{"formula": "a shorted capacitor of polar (Pca21) Hf0.5Zr0.5O2 (001) between Ti-ended TiN(111) electrodes", "case": "8 cation planes thick, ordered alloy, rock-salt TiN strained to fit the film, abrupt single-domain model, polarization counted from cubic fluorite, with Pt in place of the metal of the electrode's first plane at its top interface, polarized away from the top interface", "xc": "HSE06 band edges on the r2SCAN+rVV10 line-up", "remark": "this method missed its lab check; an electrode reconstructed; the film became distorted at an interface", "electron barrier (interface that the polarization points away from) [eV]": 3.04, "electron barrier (interface that the polarization points toward) [eV]": 0.99, "hole barrier (interface that the polarization points away from) [eV]": 2.70, "hole barrier (interface that the polarization points toward) [eV]": 4.75}